Simulation summary

At the r²SCAN+rVV10 level, the etch step (*Ge)2(*GeH)Si(OH) + H2O(g) → (*Ge)(*GeH)Si(OH)2 + *GeH (H2O breaking the Si-Ge back bond) on (2×1) Si₀.₅Ge₀.₅(100) with one hydrogen atom chemisorbed on each atom of the surface dimers (Si center, neighbors before reaction O (1.66 Å), Ge (2.39 Å), Ge (2.39 Å) and Ge (2.46 Å), scission of the 2.39 Å bond, 1.22 nm² cell) (remark: one random arrangement of the alloy) shows a length of the new Si-O bond in the product of 1.65 Å and a length of the new Ge-H bond in the product of 1.54 Å.
At the r²SCAN+rVV10 level, the etch step (*O)3SiF + H2O(g) → (*O)2SiF(OH) + *OH (H2O breaking the Si-O back bond) on amorphous SiO₂ terminated with free OH groups at 1.4 per nm² (Si center, neighbors before reaction F (1.58 Å), O (1.62 Å), O (1.64 Å) and O (1.66 Å), scission of the 1.66 Å bond, 1.45 nm² cell) (remark: one patch of a glass that a learned potential made; one site of one small amorphous model; the surface is metastable, as it has a lower form) shows a length of the new Si-O bond in the product of 1.63 Å and a length of the new O-H bond in the product of 0.97 Å.
At the r²SCAN+rVV10 level, the etch step (*Si)2(*SiH)SiBr + H2O(g) → (*Si)2SiBr(OH) + *SiH2 (H2O breaking the Si-Si dimer bond) on H/Si(100)-(2×1) with H-Si-Si-H dimers (1.18 nm² supercell) shows a length of the new Si-O bond in the product of 1.65 Å and a length of the new Si-H bond in the product of 1.48 Å.
At the r²SCAN+rVV10 level, the reaction O-H* + Si2Cl6 → O-Si(SiCl3)Cl2* + HCl (first ligand exchange; SiCl3 = trichlorosilyl) on hydroxylated m-HfO₂(-111) (2.3 terminal OH nm⁻², 2.3 bridging OH nm⁻²) (surface cell area 1.31 nm²) shows a length of the new Si-O bond in the product of 1.76 Å.
At the r²SCAN+rVV10 level, the etch step (*N)2SiF2 + MeOH(g) → (*N)SiF2(OCH3) + *NH (MeOH breaking the Si-N back bond; once the site has reacted with 1 HF; the site also has a dative bond to *NH2) on β-Si3N4(0001) with 6.0 NH2 and 6.0 NH per nm² (1.50 nm² cell) (remark: other bonds change too) shows a length of the new Si-O bond in the product of 1.63 Å and a length of the new N-H bond in the product of 1.02 Å.